First-principles data

r2SCAN ΔSCF on r2SCAN+rVV10 geometries predicts that a surface O atom (bonded to H and Si; accepting an H bond from O, donating an H bond to O; 3.8 Å below the surface's top heavy atom) of amorphous SiO2 with 2.1 OSiMe3 and 2.1 OH per nm² (remark: its lab check passed, but had no case like this; one small patch, and a learned potential made the glass; the surface is metastable, as it has a lower form) has an EB(O 1s) (E_vac = 0, calibrated to one experimental line) of 538.13 eV, a XPS chemical shift of O 1s from the substrate component of 0.54 eV, an initial-state part of BE(O 1s) − BE(substrate O 1s) of 0.12 eV and a final-state component of the O 1s CLS (referenced to the substrate line) of 0.42 eV.